Computed values

PBE run on YTi2VGe (P4/nmm) finished: enthalpy of formation = -0.38 eV atom⁻¹
r2SCAN run on GaTa2Ti2C3 (P6_3/mmc, no. 194) finished: enthalpy of formation = -0.81 eV atom⁻¹
HSE06 run on BiCuCa (P6_3mc, no. 186) finished: enthalpy of formation = -0.62 eV atom⁻¹
r2SCAN run on V2Fe3O8 (C2/m, no. 12) finished: enthalpy of formation = -2.05 eV atom⁻¹
r2SCAN run on perovskite VMnO3 finished: enthalpy of formation = -2.38 eV atom⁻¹
r²SCAN+rVV10 run on Cs2P4S11 (P1, no. 1) finished: enthalpy of formation = -0.55 eV atom⁻¹
r2SCAN run on IrCoMnSi (I-4m2, no. 119) finished: enthalpy of formation = -0.33 eV atom⁻¹
r²SCAN+rVV10 run on Sr5Cu2F12 (C2/m) finished: enthalpy of formation = -3.59 eV atom⁻¹
PBE run on Be4CoC (Cmcm, no. 63) finished: enthalpy of formation = -0.21 eV atom⁻¹
PBE run on PdCoP (P-62m, no. 189) finished: enthalpy of formation = -0.51 eV atom⁻¹
r2SCAN run on YCuMn2O6 (Pmn21) finished: enthalpy of formation = -2.20 eV atom⁻¹
r2SCAN run on OsLuB4 (Pbam, no. 55) finished: enthalpy of formation = -0.63 eV atom⁻¹